[transition-state theory on RPBE with rev-vdW-DF2's prefactor] Cr_1 on clean RuAl(110) (remark: the same calculation in r2SCAN+rVV10 missed its lab check on barriers): hopping rate per path in the easiest direction at 25 °C = 120 s⁻¹, hopping rate per path in the easiest direction at 100 °C = 17000 s⁻¹, hopping rate per path in the easiest direction at 250 °C = 4.7e+06 s⁻¹, hopping rate per path in the easiest direction at 400 °C = 1.1e+08 s⁻¹
[transition-state theory on PBEsol with r2SCAN+rVV10's prefactor] Zr adatom on Au(100) (remark: the same calculation in r2SCAN+rVV10 missed its lab check on barriers; the adatom is metastable, as it's lower once it enters or rearranges the surface): hopping rate per path in the easiest direction at 25 °C = 8.9e-12 s⁻¹, hopping rate per path in the easiest direction at 100 °C = 5.1e-07 s⁻¹, hopping rate per path in the easiest direction at 250 °C = 0.13 s⁻¹, hopping rate per path in the easiest direction at 400 °C = 140 s⁻¹
[transition-state theory on RPBE with PBEsol's prefactor] Y adatom on Rh(111) (remark: the same calculation in r2SCAN+rVV10 missed its lab check on barriers; only a scale, as the barrier is under 3 kT): hopping rate per path in the easiest direction at 400 °C = 1.1e+11 s⁻¹
[transition-state theory on r2SCAN+rVV10] single W adatom on Mo(110) with 0.25 ML Au substituted into the top layer (remark: not checked against measurements; the adatom is metastable, as it's lower once it enters or rearranges the surface; the added element's arrangement is assumed): hopping rate per path in the easiest direction at 25 °C = 1.4e-13 s⁻¹, hopping rate per path in the easiest direction at 100 °C = 1.6e-08 s⁻¹, hopping rate per path in the easiest direction at 250 °C = 0.0098 s⁻¹, hopping rate per path in the easiest direction at 400 °C = 16 s⁻¹
[transition-state theory on PBEsol with r2SCAN+rVV10's prefactor] Au adatom on Os(0001) (remark: the same calculation in r2SCAN+rVV10 missed its lab check on barriers): hopping rate per path in the easiest direction at 25 °C = 5.1e+09 s⁻¹, hopping rate per path in the easiest direction at 100 °C = 1.5e+10 s⁻¹, hopping rate per path in the easiest direction at 250 °C = 5.2e+10 s⁻¹
[transition-state theory on PBEsol with r2SCAN+rVV10's prefactor] a single Co adatom on Cu(100) with Ge in a quarter of its top layer (remark: not checked against measurements; the adatom is metastable, as it's lower once it enters or rearranges the surface; the added element's arrangement is assumed): hopping rate per path in the easiest direction at 25 °C = 0.00048 s⁻¹, hopping rate per path in the easiest direction at 100 °C = 0.79 s⁻¹, hopping rate per path in the easiest direction at 250 °C = 3600 s⁻¹, hopping rate per path in the easiest direction at 400 °C = 390000 s⁻¹
[transition-state theory on RPBE] single Ni self-adatom on Ni(111) under 3% biaxial compression (remark: not checked against measurements): hopping rate per path in the easiest direction at 25 °C = 9.8e+10 s⁻¹
[transition-state theory on PBEsol with r2SCAN+rVV10's prefactor] individual Sn adatom on the (2×1) reconstruction of Si(100) with all dimer atoms singly Cl-terminated (remark: the same calculation in r2SCAN+rVV10 missed its lab check on barriers; the adatom is metastable, as it's lower once it enters or rearranges the surface): hopping rate per path in the easiest direction at 25 °C = 6.6e-05 s⁻¹, hopping rate per path in the easiest direction at 100 °C = 0.13 s⁻¹, hopping rate per path in the easiest direction at 250 °C = 700 s⁻¹, hopping rate per path in the easiest direction at 400 °C = 84000 s⁻¹